Calculated properties

Formula & Case & Functional & Peak restoring force on the OH group [eV/Å] & Δz(OH) at peak force [Å] & Polar ejection angle θ of OH at the moment of escape [deg] & Lateral kinetic energy of OH as it clears the surface [eV] & Kinetic energy of OH in its center-of-mass frame as it clears the surface [eV] & Instantaneous kinetic energy of the substrate atoms as the OH breaks clear [eV] \\
\hline
Si0.5Ge0.5(100)-(2×1):H, one H per dimer atom, with an added O areal density of 19.6 nm⁻² & recoil ejection of OH from the surface, 1.22 nm² cell, 0 K, one simulation of a 7.25 eV kick along the outward normal to the whole OH unit, which is anchored by 1 O-Si bond and whose O sits 1.43 Å below the top atom & r2SCAN molecular dynamics & 4.71 & 0.62 & 34 & 0.21 & 0.02 & 0.43 \\